DFT results

## ordered Mg$_{0.25}$Hg$_{0.75}$O (space group Cmmm, #65)
r²SCAN results
volumetric mass density: 10.72 g/cm3
average nearest-neighbor distance: 2.221 Å
lattice parameter along the a axis: 6.441 Å
lattice constant b: 10.17 Å
c-axis length: 3.264 Å
average nearest-neighbor distance around Hg (CN = 6): 2.459 Å